{"compound": "freestanding (100)-oriented Hf0.5Zr0.5O2 thin film 6 cation layers thick, cut from the ferroelectric orthorhombic Pca2_1 phase", "system": "polar axis c, Hf/Zr alternating plane by plane, 1×[3 O replaced with 2 N] per 26 Å² on each face", "method": "r2SCAN+rVV10", "remark": "not checked against measurements", "σ_surf along the 5.04 Å cell vector (tension-positive convention) [N/m]": -2.78, "surface stress component perpendicular to the 5.04 Å axis (positive in tension) [N/m]": -1.66, "unsigned shear surface stress along the cell's 5.04 Å side [N/m]": 4.73}